Simulation summary

Calculations on Co2Ag2Ir3 in No. 8 with HISS yield a calculated E_gap of 0.0 eV. Calculations on tungsten trisulfide in No. 60 (pressure: 1 GPa) with DD-r²SCANH (remark: doubtful: the step to a band edge, which was taken from another method's bands, may not hold here) yield a calculated E_gap of 1.2 eV.